rev-vdW-DF2 predicts that an ordered monolayer of the carboxylic acid C12H25NO2 (R-COOH → RCOO* + ½ H2, R = 11-aminoundecyl) on bare TiN(100) surface (coverage 3.74 molecules nm⁻², 1 per surface cell) has a total number of gauche linkages in the tails of 0 per cell, a ⟨N_bonds⟩ (molecule–surface) of 2 per molecule and an average O–Ti bond length (molecule–surface) of 2.08 Å.
rev-vdW-DF2 gives an ordered monolayer of the phosphonic acid C18H39O3P (R-PO(OH)2 → RPO3H* + ½ H2, R = octadecyl) on clean Ir(111) single-crystal surface (coverage 4.49 molecules nm⁻², 2 per surface cell) (remark: a proton has passed between the heads, so the equation gives their average form) a total number of gauche linkages in the tails of 0 per cell, a ⟨N_bonds⟩ (molecule–surface) of 2 per molecule and an average O–Ir bond length (molecule–surface) of 2.15 Å.
rev-vdW-DF2 predicts that an ordered monolayer of the carboxylic acid C7H5F9O2 (R-COOH → RCOO* + ½ H2, R = 1H,1H,2H,2H-perfluorohexyl) on bare NiAl(110) surface (coverage 2.89 molecules nm⁻², 1 per surface cell) has a total number of gauche linkages in the tails of 0 per cell, a ⟨N_bonds⟩ (molecule–surface) of 2 per molecule and an average O–Al bond length (molecule–surface) of 1.90 Å.
rev-vdW-DF2 gives an ordered monolayer of the sulfonic acid C10H5F17O3S (R-SO3H → RSO3* + ½ H2, R = 1H,1H,2H,2H-perfluorodecyl) on clean Mo(110) single-crystal surface (coverage 2.86 molecules nm⁻², 1 per surface cell) a total number of gauche linkages in the tails of 0 per cell, a ⟨N_bonds⟩ (molecule–surface) of 3 per molecule and an average O–Mo bond length (molecule–surface) of 2.26 Å.
rev-vdW-DF2 predicts that an ordered monolayer of the alkyne C10H18 (R-C≡CH → RCC* + ½ H2, R = octyl) on clean Pt(111) single-crystal surface (coverage 4.28 molecules nm⁻², 2 per surface cell) has a total number of gauche linkages in the tails of 0 per cell, a ⟨N_bonds⟩ (molecule–surface) of 4 per molecule and an average C–Pt bond length (molecule–surface) of 2.08 Å.
rev-vdW-DF2 gives an ordered monolayer of the alkyne C10H18 (C-H* + R-C≡CH → C-CH=CHR*, R = octyl) on H-covered diamond(111) with one H per top C site (coverage 5.21 molecules nm⁻², 2 per surface cell) a total number of gauche linkages in the tails of 0 per cell, a ⟨N_bonds⟩ (molecule–surface) of 1 per molecule and a mean bond length from the molecule's C to the surface's C of 1.53 Å.
rev-vdW-DF2 gives an ordered monolayer of the thiol C11H25NS (R-SH → RS* + H*, R = 11-aminoundecyl, H* on a surface anion) on bare SnO2(110) in the rutile structure (coverage 2.33 molecules nm⁻², 1 per surface cell) (remark: sensitive to the slab's thickness) a total number of gauche linkages in the tails of 0 per cell, a ⟨N_bonds⟩ (molecule–surface) of 1 per molecule and a molecule–substrate bond length d(S–Sn) of 2.50 Å.
rev-vdW-DF2 gives an ordered monolayer of the amine C12H27N (R-NH2 → RNH2*, R = dodecyl) on clean Al(111) single-crystal surface (coverage 3.63 molecules nm⁻², 1 per surface cell) a total number of gauche linkages in the tails of 0 per cell, a ⟨N_bonds⟩ (molecule–surface) of 1 per molecule and a molecule–substrate bond length d(N–Al) of 2.14 Å.
rev-vdW-DF2 predicts that an ordered monolayer of the carboxylic acid C12H22O2 (R-COOH → RCOO* + H*, R = undec-10-enyl, H* on a surface anion) on bare (001) surface of the monoclinic polymorph of HfO2 (coverage 3.79 molecules nm⁻², 1 per surface cell) (remark: includes a rearrangement of the surface) has a total number of gauche linkages in the tails of 0 per cell, a ⟨N_bonds⟩ (molecule–surface) of 3 per molecule and an average O–Hf bond length (molecule–surface) of 2.34 Å.
rev-vdW-DF2 predicts that an ordered monolayer of the silanetriol C11H24O3Si (O-H* + R-Si(OH)3 → O-Si(OH)2R* + H2O, R = undec-10-enyl) on hydroxyl-terminated α-Al2O3(0001) (bridging OH, 15.3 nm⁻²) (coverage 3.41 molecules nm⁻², 2 per surface cell) (remark: the silanes aren't cross-linked) has a total number of gauche linkages in the tails of 1 per cell, a ⟨N_bonds⟩ (molecule–surface) of 1 per molecule and an average Si–O bond length (molecule–surface) of 1.67 Å.
rev-vdW-DF2 predicts that an ordered monolayer of the thiol C8H18S (R-SH → RS* + ½ H2, R = octyl) on bare RuAl(110) surface (coverage 5.32 molecules nm⁻², 2 per surface cell) (remark: r2SCAN+rVV10's magnetism here may be an artefact) has a total number of gauche linkages in the tails of 0 per cell, a ⟨N_bonds⟩ (molecule–surface) of 2 per molecule and an average S–Ru bond length (molecule–surface) of 2.35 Å.
rev-vdW-DF2 predicts that an ordered monolayer of the thiol C8H18S (R-SH → RS* + ½ H2, R = octyl) on clean Re(0001) single-crystal surface (coverage 4.36 molecules nm⁻², 2 per surface cell) has a total number of gauche linkages in the tails of 0 per cell, a ⟨N_bonds⟩ (molecule–surface) of 3 per molecule and an average S–Re bond length (molecule–surface) of 2.53 Å.
rev-vdW-DF2 predicts that an ordered monolayer of the phosphonic acid C10H6F17O3P (R-PO(OH)2 → RPO3H* + H*, R = 1H,1H,2H,2H-perfluorodecyl, H* on a surface anion) on bare monoclinic ZrO2(001) (3.73 molecules per nm², 1 per cell) has a total number of gauche linkages in the tails of 0 per cell, a ⟨N_bonds⟩ (molecule–surface) of 3 per molecule and an average O–Zr bond length (molecule–surface) of 2.33 Å.
rev-vdW-DF2 gives an ordered monolayer of the thiol C11H25NS (R-SH → RS* + ½ H2, R = 11-aminoundecyl) on clean Rh(111) single-crystal surface (coverage 4.6 molecules nm⁻², 2 per surface cell) a total number of gauche linkages in the tails of 0 per cell, a ⟨N_bonds⟩ (molecule–surface) of 3 per molecule and an average S–Rh bond length (molecule–surface) of 2.38 Å.
rev-vdW-DF2 gives an ordered monolayer of the carboxylic acid C5H10O2 (R-COOH → RCOO* + ½ H2, R = butyl) on bare Cu(110) (5.58 molecules per nm², 1 per cell) a total number of gauche linkages in the tails of 0 per cell, a ⟨N_bonds⟩ (molecule–surface) of 2 per molecule and an average O–Cu bond length (molecule–surface) of 1.93 Å.
rev-vdW-DF2 gives an ordered monolayer of the phosphonic acid C10H6F17O3P (R-PO(OH)2 → RPO3H* + H*, R = 1H,1H,2H,2H-perfluorodecyl, H* on a surface anion) on bare MgO(100) surface (coverage 3.25 molecules nm⁻², 2 per surface cell) a total number of gauche linkages in the tails of 0 per cell, a ⟨N_bonds⟩ (molecule–surface) of 2 per molecule and an average O–Mg bond length (molecule–surface) of 2.07 Å.
rev-vdW-DF2 predicts that an ordered monolayer of the alcohol C12H26O (R-OH → RO* + H*, R = dodecyl, H* on a surface anion) on bare RuO2(110) (2.55 molecules per nm², 1 per cell) (remark: r2SCAN+rVV10's magnetism here may be an artefact; without spin, though the layer may be magnetic) has a total number of gauche linkages in the tails of 0 per cell, a ⟨N_bonds⟩ (molecule–surface) of 1 per molecule and a molecule–substrate bond length d(O–Ru) of 1.97 Å.
rev-vdW-DF2 gives an ordered monolayer of the thiol C8H18S (R-SH → RS* + ½ H2, R = octyl) on bare CoSi2(111), ending in a Si-Co-Si trilayer (coverage 3.28 molecules nm⁻², 2 per surface cell) a total number of gauche linkages in the tails of 0 per cell, a ⟨N_bonds⟩ (molecule–surface) of 2 per molecule, an average S–Si bond length (molecule–surface) of 2.24 Å and an average S–Co bond length (molecule–surface) of 2.30 Å.
rev-vdW-DF2 gives an ordered monolayer of the phosphonic acid C18H39O3P (R-PO(OH)2 → RPO3H* + ½ H2, R = octadecyl) on pristine (001) surface of β-Mo2N (coverage 3.69 molecules nm⁻², 2 per surface cell) (remark: r2SCAN+rVV10's magnetism here may be an artefact; protons moved, so the layer isn't quite the equation's product) a total number of gauche linkages in the tails of 0 per cell, a ⟨N_bonds⟩ (molecule–surface) of 3 per molecule and an average O–Mo bond length (molecule–surface) of 2.17 Å.
rev-vdW-DF2 gives an ordered monolayer of the sulfonic acid C4H10O3S (R-SO3H → RSO3* + H*, R = butyl, H* on a surface anion) on bare TiO2(110) in the rutile structure (coverage 5.23 molecules nm⁻², 2 per surface cell) (remark: sensitive to the slab's thickness; not every molecule is bonded to the surface; protons moved, so the layer isn't quite the equation's product) a total number of gauche linkages in the tails of 0 per cell, a ⟨N_bonds⟩ (molecule–surface) of 1 per molecule and an average O–Ti bond length (molecule–surface) of 2.10 Å.
rev-vdW-DF2 predicts that an ordered monolayer of the thiol C8H18S (R-SH → RS* + H*, R = octyl, H* on a surface anion) on clean hexagonal La2O3(0001) slab (coverage 3.74 molecules nm⁻², 2 per surface cell) (remark: includes a rearrangement of the surface) has a total number of gauche linkages in the tails of 0 per cell, a ⟨N_bonds⟩ (molecule–surface) of 3 per molecule and an average S–La bond length (molecule–surface) of 3.10 Å.
rev-vdW-DF2 predicts that an ordered monolayer of the carboxylic acid C9H18O2 (R-COOH → RCOO* + ½ H2, R = octyl) on clean Ti(0001) single-crystal surface (coverage 3.85 molecules nm⁻², 2 per surface cell) (remark: r2SCAN+rVV10's magnetism here may be an artefact; a carboxylate has bent over, and binds through its carbon too; without spin, though the layer may be magnetic) has a total number of gauche linkages in the tails of 0 per cell, a ⟨N_bonds⟩ (molecule–surface) of 9 per molecule, an average O–Ti bond length (molecule–surface) of 2.11 Å and an average C–Ti bond length (molecule–surface) of 2.39 Å.
rev-vdW-DF2 predicts that an ordered monolayer of the silanetriol C10H7F17O3Si (O-H* + R-Si(OH)3 → O-Si(OH)2R* + H2O, R = 1H,1H,2H,2H-perfluorodecyl) on (0001) face of 4H-SiC fully covered with OH, one on each surface Si atom (coverage 3.05 molecules nm⁻², 1 per surface cell) (remark: on the hexagonally stacked one of this polytype's two terraces; the silanes aren't cross-linked; the reference surface relaxed to a lower form) has a total number of gauche linkages in the tails of 0 per cell, a ⟨N_bonds⟩ (molecule–surface) of 1 per molecule and a molecule–substrate bond length d(Si–O) of 1.64 Å.
rev-vdW-DF2 predicts that an ordered monolayer of the phosphonic acid C12H27O3P (R-PO(OH)2 → RPO3H* + ½ H2, R = dodecyl) on bare tetragonal W2N(001), of the β-Mo2N type (coverage 3.64 molecules nm⁻², 2 per surface cell) has a total number of gauche linkages in the tails of 0 per cell, a ⟨N_bonds⟩ (molecule–surface) of 2.5 per molecule and an average O–W bond length (molecule–surface) of 2.20 Å.
rev-vdW-DF2 predicts that an ordered monolayer of the carboxylic acid C12H25NO2 (R-COOH → RCOO* + ½ H2, R = 11-aminoundecyl) on bare Co(0001) (5.44 molecules per nm², 2 per cell) has a total number of gauche linkages in the tails of 0 per cell, a ⟨N_bonds⟩ (molecule–surface) of 2 per molecule and an average O–Co bond length (molecule–surface) of 1.99 Å.